DFT results

Q: What does r2SCAN+rVV10//rev-vdW-DF2 give for CCHC adsorbed on Ru(0001) precovered with 9.8 O per nm² (1.02 nm² cell) (remark: the same calculation in rev-vdW-DF2 missed its lab check on clean surfaces)?
A: The ΔEf [CH4(g)/H2(g) reference] is 4.75 eV and the shift in adsorption energy vs. the clean surface (positive if weaker) is 1.15 eV.

Q: What does ωB97M-V//ωB97X-D3(BJ) give for the gas-phase dissociation Mo(CO)5(OH2)⁻ (in loosely held pieces) → Mo(CO)4(OH2)⁻ + CO (remark: not checked against measurements)?
A: The D(0 K) is 1.63 eV.

Task: estimate the GGA-PBEsol result for polar orthorhombic ZrO2 (space group 29) with cation-site Ba at 3.12% and compensating O vacancies on 1.56% of the O sublattice ((001) film at -2% biaxial strain, one quasi-random Zr31BaO63 cell, uniform polarization reversal with oxygen crossing the cation planes, through Pbcm) (remark: the same calculation in r2SCAN+rVV10 missed its lab check; real films switch at far lower fields).
Answer: ideal coercive field from the steepest point of the switching energy profile, forward 18.1 MV/cm and ideal coercive field from the steepest point of the switching energy profile, backward 15.9 MV/cm

Q: What does r2SCAN+rVV10 give for Re on pristine free-standing 1L h-BN (single atom) (remark: not checked against measurements; assumes that the spin changes freely)?
A: The trans-sheet penetration energy barrier measured from the as-landed position is 4.76 eV.

Q: What does HSE06 ΔSCF on r2SCAN+rVV10 geometries give for a Ti atom (bonded to 4 N, and to O of the surface) of intact adsorbed Ti(NMe2)4 on bare MgO(100) (coverage 0.71 per nm²) (remark: its lab check passed, but had no case like this; its calibration, in a metal, may not carry over; less sure for a transition metal in a compound)?
A: The Ti 2p3/2 XPS binding energy referred to the vacuum level of the surface before adsorption and calibrated to a single measured peak is 460.72 eV.

Q: What does transition-state theory on r2SCAN+rVV10 give for the reaction MoCl5 → MoCl4* + Cl* on bare (0001) face of cobalt (0.84 nm² cell, gas at 10 Pa) (remark: this method missed its lab check on sticking probabilities; an upper limit; no saddle was found; the adsorbed molecule has a nearly broken bond)?
A: The lg(r_net / s⁻¹) per site, competing pathways excluded, T = 150 °C is 4.2, the lg(r_net / s⁻¹) per site, competing pathways excluded, T = 250 °C is 4.1, the lg(r_net / s⁻¹) per site, competing pathways excluded, T = 350 °C is 4.1 and the lg(r_net / s⁻¹) per site, competing pathways excluded, T = 450 °C is 4.1.

Task: estimate the TASK result for Zn_Al point defect close to the interface of amorphous Al2O3 on amorphous InGaZn4O7 (0.9 Å into the amorphous Al2O3 from interface 1, at a site bonded to 4 O) (remark: one site in one model; one charge is only metastable; the glass itself may hold the carrier; the same calculation in HSE06 missed its lab check).
Answer: (0/-1) charge transition level above the VBM of amorphous InGaZn4O7 -0.26 eV

Task: estimate the r²SCAN result for a metal with a share of the trapped electrons at interstitial H (charge -1; with two electrons trapped on metals) in low-density non-crystalline InGaZnO4 (mass density 4.75 g/cm³) (remark: such values missed their lab check; a learned potential made the glass; most sites may ionize in a larger cell; some sites include a lasting rearrangement of the glass; most sites are probably less stable than at charge +1).
Answer: site-averaged magnitude of the ⁶⁷Zn NMR quadrupolar coupling C_Q (7 such Zn sites) 28.2 MHz, unsigned ⁶⁷Zn QCC (C_Q), min. over 7 Zn sites 16.3 MHz, greatest magnitude of C_Q = e²qQ/h for ⁶⁷Zn among 7 sites where the species is Zn 42.3 MHz and ⁶⁷Zn NQCC (C_Q) magnitude scatter (1σ, N = 7 Zn sites) 9.9 MHz